{"formula": "Ag2TiTeO6", "sg": "R3", "xc": "r²SCAN + SOC", "remark": "The undoped crystal's own electrons and holes change the coefficient by 10 μV/K or more up to 10¹⁸ per cm³ at 900 K, and the second set's often at heavier doping and lower temperature too. Those values hang on the gap, and on giving electrons and holes the same relaxation time. r2SCAN usually makes a gap too narrow. HSE06 gives these bands a gap of 2.41 eV", "undoped electrical conductivity over relaxation time at 900 K [×10¹⁸ per Ω m s]": 0.0073}
{"formula": "GeTe4Zr", "sg": "Cmc2_1", "xc": "r²SCAN + SOC", "remark": "The undoped crystal's own electrons and holes change the coefficient by 10 μV/K or more up to 10¹⁹ per cm³ at 600 K and up to 10¹⁹ at 900 K, and the second set's often at heavier doping and lower temperature too. Those values, of which some even have their sign reversed, hang on the gap, and on giving electrons and holes the same relaxation time. r2SCAN usually makes a gap too narrow. HSE06 gives these bands a gap of 0.62 eV", "intrinsic σ/τ along c at 300 K [×10¹⁸ per Ω m s]": 0.0010, "intrinsic σ/τ along c at 600 K [×10¹⁸ per Ω m s]": 0.10, "intrinsic σ/τ along c at 900 K [×10¹⁸ per Ω m s]": 0.57}
{"formula": "AsRhTe", "sg": "P2_13", "xc": "r²SCAN + SOC", "remark": "The undoped crystal's own electrons and holes change the coefficient by 10 μV/K or more up to 10¹⁸ per cm³ at 600 K and up to 10¹⁹ at 900 K, and the second set's often at heavier doping and lower temperature too. Those values hang on the gap, and on giving electrons and holes the same relaxation time. r2SCAN usually makes a gap too narrow. HSE06 gives these bands a gap of 0.96 eV", "undoped electrical conductivity over relaxation time at 600 K [×10¹⁸ per Ω m s]": 0.037, "undoped electrical conductivity over relaxation time at 900 K [×10¹⁸ per Ω m s]": 0.55}
{"formula": "CuLaMgP2", "sg": "P3m1", "xc": "HSE06 + SOC", "undoped electrical conductivity over relaxation time at 600 K [×10¹⁸ per Ω m s]": 0.00040, "undoped electrical conductivity over relaxation time at 900 K [×10¹⁸ per Ω m s]": 0.022}
{"formula": "Hg2INaO2", "sg": "P6_222", "xc": "r²SCAN + SOC", "undoped electrical conductivity over relaxation time at 900 K [×10¹⁸ per Ω m s]": 0.00031}
{"formula": "Ag2In2TeSe3", "sg": "C2", "xc": "r²SCAN + SOC", "remark": "The undoped crystal's own electrons and holes change the coefficient by 10 μV/K or more up to 10¹⁸ per cm³ at 600 K and up to 10¹⁹ at 900 K, and the second set's often at heavier doping and lower temperature too. Those values, of which some even have their sign reversed, hang on the gap, and on giving electrons and holes the same relaxation time. r2SCAN usually makes a gap too narrow. HSE06 gives these bands a gap of 0.85 eV", "undoped σ/τ along the least conducting axis at 300 K [×10¹⁸ per Ω m s]": 0.00057, "undoped σ/τ along the least conducting axis at 600 K [×10¹⁸ per Ω m s]": 0.069, "undoped σ/τ along the least conducting axis at 900 K [×10¹⁸ per Ω m s]": 0.44}
{"formula": "Ag2S3", "sg": "Fdd2", "xc": "r²SCAN + SOC", "remark": "The undoped crystal's own electrons and holes change the coefficient by 10 μV/K or more up to 10¹⁸ per cm³ at 900 K, and the second set's often at heavier doping and lower temperature too. Those values hang on the gap, and on giving electrons and holes the same relaxation time. r2SCAN usually makes a gap too narrow. HSE06 gives these bands a gap of 1.71 eV", "intrinsic electrical conductivity in the a direction divided by the relaxation time at 600 K [×10¹⁸ per Ω m s]": 0.00056, "intrinsic electrical conductivity in the a direction divided by the relaxation time at 900 K [×10¹⁸ per Ω m s]": 0.026, "intrinsic σ/τ along b at 600 K [×10¹⁸ per Ω m s]": 0.00028, "intrinsic σ/τ along b at 900 K [×10¹⁸ per Ω m s]": 0.013, "intrinsic σ/τ along c at 600 K [×10¹⁸ per Ω m s]": 0.00020, "intrinsic σ/τ along c at 900 K [×10¹⁸ per Ω m s]": 0.011}
{"formula": "As2BeK4", "sg": "R-3m", "xc": "HSE06 + SOC", "intrinsic electrical conductivity in the a direction divided by the relaxation time at 900 K [×10¹⁸ per Ω m s]": 0.00098, "intrinsic σ/τ along c at 900 K [×10¹⁸ per Ω m s]": 0.00084}